First-principles data

Task: estimate the r²SCAN result for WTaAs3 in C2/m.
Answer: minimum distance between any two atoms 2.486 Å

Task: estimate the r²SCAN result for IrBiSe in P21/c.
Answer: minimum distance between any two atoms 2.526 Å

Task: estimate the HSE06 result for Li2PbO3 in C2/c.
Answer: minimum distance between any two atoms 2.114 Å

Q: What does HSE06 give for Ga3AlSeTe5 in Cm?
A: The minimum distance between any two atoms is 2.363 Å.

Q: What does HSE06 give for La2S3 (lanthanum(III) sulfide) in C2/m?
A: The minimum distance between any two atoms is 2.839 Å.

Q: What does r²SCAN give for Ti2Te in C2/m?
A: The minimum distance between any two atoms is 2.740 Å.

Q: What does HSE06 give for CsAuTeSe2 in C2/c?
A: The minimum distance between any two atoms is 2.418 Å.

Task: estimate the PBEsol result for AgIn2Te3I in Cm.
Answer: minimum distance between any two atoms 2.705 Å

Task: estimate the r²SCAN result for La3Pt4Ge2 in C2/m.
Answer: minimum distance between any two atoms 2.453 Å

Task: estimate the HSE06 result for HfVO4 in C2/m.
Answer: minimum distance between any two atoms 1.655 Å

Task: estimate the HSE06 result for LaNbO4 (lanthanum orthoniobate) in P2/c.
Answer: minimum distance between any two atoms 1.843 Å

Task: estimate the r²SCAN result for Mg3Hf2TaN6 in C2/m.
Answer: minimum distance between any two atoms 2.137 Å

Task: estimate the PBEsol result for PtSTe in P21/m.
Answer: minimum distance between any two atoms 2.411 Å

Q: What does r²SCAN give for MgCd3HgTe5 in Cm?
A: The minimum distance between any two atoms is 2.796 Å.

Q: What does r²SCAN give for Ni3Sb2As2 in P21/c?
A: The minimum distance between any two atoms is 2.326 Å.

Task: estimate the r²SCAN result for Tl4SSe in C2/m.
Answer: minimum distance between any two atoms 2.932 Å

Task: estimate the r²SCAN result for Sn5S6 in C2/m.
Answer: minimum distance between any two atoms 2.566 Å

Q: What does r²SCAN give for V3W6Cr2 in C2/m?
A: The minimum distance between any two atoms is 2.406 Å.

Task: estimate the r²SCAN result for Pd8Cu2In in C2/m.
Answer: minimum distance between any two atoms 2.627 Å

Q: What does PBEsol give for VFe2Pt2 in C2/m (remark: doubtful)?
A: The minimum distance between any two atoms is 2.611 Å.

Task: estimate the r²SCAN result for IrCo2 in C2/m.
Answer: minimum distance between any two atoms 2.449 Å

Q: What does r²SCAN give for ZrTi2Te4 in C2/m?
A: The minimum distance between any two atoms is 2.740 Å.

Q: What does r²SCAN give for Al2Cu in P21/m?
A: The minimum distance between any two atoms is 2.570 Å.

Task: estimate the HSE06 result for LaY2ScO6 in Cm.
Answer: minimum distance between any two atoms 1.975 Å

Task: estimate the r²SCAN result for Sr2Ir2Sn in C2/c.
Answer: minimum distance between any two atoms 2.486 Å

Q: What does HSE06 give for LaScO3 (lanthanum scandium oxide) in P21/m?
A: The minimum distance between any two atoms is 1.984 Å.

Q: What does r²SCAN give for Sn5Se5S in C2/m?
A: The minimum distance between any two atoms is 2.821 Å.

Q: What does r²SCAN give for Nb2VSe4 in C2/m (remark: not the ground state)?
A: The minimum distance between any two atoms is 2.560 Å.

Q: What does r²SCAN give for Sc2W2C3 in C2/m?
A: The minimum distance between any two atoms is 2.034 Å.

Q: What does r²SCAN give for Ca5MnP4 in Cm (remark: not the ground state)?
A: The minimum distance between any two atoms is 2.526 Å.

Q: What does PBEsol give for AgBS2 in P21?
A: The minimum distance between any two atoms is 1.790 Å.

Q: What does r²SCAN give for CoPdNi in C2/m?
A: The minimum distance between any two atoms is 2.287 Å.